Calculated properties

crystal  space group  system  theory  remark  result
bare bixbyite In2O3(111)  -  ligand transfer O* + SOBr2 → O-SOBr* + Br*, which hands Br to a top In atom (originally bonded to 5 O), 1.78 nm² cell  r²SCAN+rVV10  -  transition-state Bader charge of the reacting In atom 1.91 e; transition-state Bader charge of the reacting O atom -1.14 e; transition-state Bader charge of the reacting S atom 1.67 e; transition-state Bader charge of the reacting Br atom -0.34 e
amorphous Ga-Zn-O with Ga:Zn = 1:1  -  Zn atom (bonded to 5 O; 3.74 Å from the defect) at an O vacancy holding two H (charge 0; as two H on metals; the missing O was bonded to 2 Ga and 1 Zn; nearest metals Ga at 1.7 Å, Ga at 2.0 Å, Zn at 2.4 Å, Zn at 3.0 Å and Zn at 3.3 Å)  r2SCAN meta-GGA  not checked against measurements; a learned potential made the glass; with the core hole its sign may differ  Zn 1s binding energy shift without final-state effects, relative to the Zn average in the defect-free film -0.57 eV; initial-state chemical shift of the Zn 1s XPS binding energy from the same atom's defect-free value -0.04 eV
amorphous In-Zn oxide (In:Zn = 2:1)  -  O atom (bonded to 4 In; 3.51 Å from the defect) at an O vacancy holding two H (charge +2; as one H on metal and a hydroxyl; the missing O was bonded to 2 In and 2 Zn; nearest metals Zn at 2.2 Å, In at 2.2 Å, Zn at 2.3 Å, In at 2.6 Å and In at 2.9 Å)  r2SCAN meta-GGA  such values missed their lab check; a learned potential made the glass; includes a lasting rearrangement of the glass  oxygen-17 quadrupolar coupling C_Q 1.84 MHz; quadrupolar asymmetry parameter ηQ 0.72
N1 Ti2  P42/mnm  substitutional cadmium on the titanium site  r2SCAN meta-GGA  -  local magnetic moment on Cd 0 μ_B; defect relaxation volume 6.0 Å^3; minimum Cd-N distance 2.23 Å
TaSi2  P6222  Ga on Si's site  RPBE on r²SCAN geometries  not checked against measurements  Ga impurity formation energy, referenced to bulk Ga and bulk Si 0.38 eV
β-Ga2O3  C2/m  Li on Ga's site next to S on O's site, charge +2, on the Ga site with 6 O at 1.94 to 2.07 Å and the O site with 4 Ga at 1.87 to 2.07 Å  r2SCAN meta-GGA  such values missed their lab check  mean initial-state O 1s binding energy shift of 2 atoms at 2.1 Å from the defect centre, relative to the pristine crystal 2.54 eV; mean initial-state O 1s binding energy shift of 2 atoms at 2.2 Å from the defect centre, relative to the pristine crystal 0.48 eV; initial-state O 1s BE shift vs. pristine bulk (one atom, 2.6 Å from defect center) -0.34 eV; initial-state O 1s BE shift vs. pristine bulk (one atom, 3.0 Å from defect center) 1.19 eV; initial-state O 1s BE shift vs. pristine bulk (one atom, 3.6 Å from defect center) 0.85 eV; initial-state O 1s BE shift vs. pristine bulk (one atom, 3.7 Å from defect center) 0.49 eV
Si (Fd-3m) with O on 1.56% of the Si sites (7.7×10²⁰ cm⁻³)  -  periodic array of neutral dopants, at the undoped r2SCAN lattice, site symmetry mm2, no spin-orbit coupling  HSE06 on r²SCAN geometries  not checked against measurements  dopant-induced shift of the lowest CBM sublevel 0.026 eV; CB-edge spectral weight in the lowest split level 86 %; conduction band edge shift ΔEc on doping (second-lowest split level) 0.180 eV; spectral weight of the second-lowest level of the split conduction band edge 9 %
Zn(C2H5)2 adsorbed on the Ru(0001) surface with 2.5 preadsorbed acetylacetonate ligands per nm²  -  1.59 nm² cell, acac: acetylacetonate  RPBE//rev-vdW-DF2  the same calculation in rev-vdW-DF2 missed its lab check on clean surfaces; an adsorbed state may be short-lived; only a state on top of the layer, and a chemisorbed one may have been missed  chemisorption or physisorption energy (negative if bound) 0.44 eV
gas-phase protolysis Pt(acac)2 + CH3CH(CH3)OH → Pt(CH3CH(CH3)O)(acac) + Hacac  -  Hacac: acetylacetone (enol), acac: acetylacetonate  transition-state theory with Eckart tunneling on ωB97M-V//ωB97X-D3(BJ)  this method missed its lab check on rates  log10 of the ratio of reaction rate to collision rate at 100 °C in the high-pressure limit -20.9; log10 of the ratio of reaction rate to collision rate at 200 °C in the high-pressure limit -16.7; log10 of the ratio of reaction rate to collision rate at 300 °C in the high-pressure limit -14.6; log10 of the ratio of reaction rate to collision rate at 400 °C in the high-pressure limit -13.3
bare Ge(100) in the p(2×2) buckled-dimer reconstruction  -  C atom (in CH3; bonded to 3 H, and to Ge of the surface) of the adsorbed product of the step AlMe2(OiPr) → AlMe(OiPr)* + Me*, surface coverage 0.78 nm⁻²  HSE06 ΔSCF on r²SCAN+rVV10 geometries  not checked against measurements; the product may have lower forms  C 1s binding energy shift relative to C bonded to 3 H and Al in gas-phase AlMe2(OiPr) -1.00 eV
gaseous S(OH)(OiPr)  -  name: hydroxo(isopropoxo)sulfur  binary-encounter-Bethe (BEB) theory on G0W0 levels//ωB97X-D3(BJ)  not checked against measurements  total electron impact ionisation cross-section at 10 eV 0.192 Å²; total electron impact ionisation cross-section at 12 eV 0.626 Å²; total electron impact ionisation cross-section at 15 eV 1.96 Å²; total electron impact ionisation cross-section at 20 eV 5.26 Å²; total electron impact ionisation cross-section at 30 eV 10.3 Å²; total electron impact ionisation cross-section at 50 eV 14.7 Å²
amorphous indium gallium zinc oxide with an atomic ratio of In:Ga:Zn = 2:3:1  -  In atom (bonded to 6 O at 2.08 to 2.47 Å), sample 3, generated by quenching, no defect introduced  r2SCAN meta-GGA  such values missed their lab check, which had only other elements; a learned potential made the glass  ¹¹⁵In C_Q -86 MHz; quadrupolar asymmetry parameter ηQ 0.89